| formula | system | functional | remark | shortest bond length between an H atom of the adsorbate and an Ir atom of the surface [Å] | largest C-H bond length change upon adsorption [Å] | largest Si-C bond length change upon adsorption [Å] |
|---|---|---|---|---|---|---|
| SiMe3(NHSiMe3) adsorbed on bare Ir(111) | coverage 0.98 per nm², intact | r²SCAN+rVV10 | at best metastable, as a reacted form is lower in r2SCAN+rVV10 | 2.11 | 0.024 | 0.013 |